DFT results

| crystal | symmetry | case | method | electron work function [eV] |
|---|---|---|---|---|
| Ti4CN | I-4m2 | (100) surface, 4.2 Å film | DFT-PBEsol | 3.61 |